Formula & Symmetry & Case & Method & Result \\
\hline
Y$_6$Rh$_5$Cu(010) & Cmmm & slab thickness = 14.3 Å & HSE06 & vacuum work function 3.38 eV \\
Sc$_3$CoIn$_2$(110) & P4/mmm & slab thickness = 6.7 Å & r2SCAN & DOS near E$_F$ (about ±0.2 eV) 0.691 states/eV per atom; spin polarization ratio near the Fermi energy 9.79 %; largest atomic spin magnetic moment 1.609 Bohr magnetons \\